clean Cu(100), ordered monolayer of the carboxylic acid C11H5F17O2 (R-COOH → RCOO* + ½ H2, R = 1H,1H,2H,2H-perfluorodecyl), 3.16 molecules per nm², 1 per cell by optB88-vdW on rev-vdW-DF2 geometries (remark: this kind of calculation missed its lab check; such changes were mostly too negative; noisy by about 0.05 eV) => work function difference (coated minus uncoated) 0.62 eV
bare W(110), ordered monolayer of the phosphonic acid C12H24F3O3P (R-PO(OH)2 → RPO3H* + ½ H2, R = 12,12,12-trifluorododecyl), 4.04 molecules per nm², 2 per cell by r²SCAN+rVV10 on rev-vdW-DF2 geometries (remark: this kind of calculation missed its lab check; such changes were mostly too negative) => work function difference (coated minus uncoated) -1.92 eV
hydroxylated α-Al2O3(0001), with 15.3 bridging OH per nm², ordered monolayer of the silanetriol C18H40O3Si (O-H* + R-Si(OH)3 → O-Si(OH)2R* + H2O, R = octadecyl), 5.11 molecules per nm², 1 per cell by r²SCAN+rVV10 on rev-vdW-DF2 geometries (remark: this kind of calculation missed its lab check; such changes were mostly too negative; the silanes aren't cross-linked) => work function shift relative to the uncoated surface, from the vacuum potential step in the absence of band bending 1.03 eV
adsorbate-free monoclinic HfO2(001) surface, ordered monolayer of the amine C4H11N (R-NH2 → RNH2*, R = butyl), 2.53 molecules per nm², 2 per cell by rev-vdW-DF2 (remark: this kind of calculation missed its lab check; such changes were mostly too negative; includes a rearrangement of the surface) => work function shift relative to the uncoated surface, from the vacuum potential step in the absence of band bending -1.88 eV
bare Ru(0001), ordered monolayer of the alkyne C6H10 (R-C≡CH → RCC* + ½ H2, R = butyl), 3.97 molecules per nm², 1 per cell by r²SCAN+rVV10 on rev-vdW-DF2 geometries (remark: this kind of calculation missed its lab check; such changes were mostly too negative) => work function difference (coated minus uncoated) -1.29 eV
clean Mo(110), ordered monolayer of the phosphonic acid C10H6F17O3P (R-PO(OH)2 → RPO3* + H2, R = 1H,1H,2H,2H-perfluorodecyl), 2.86 molecules per nm², 1 per cell by BEEF-vdW on rev-vdW-DF2 geometries (remark: this kind of calculation missed its lab check; such changes were mostly too negative) => work function difference (coated minus uncoated) -0.68 eV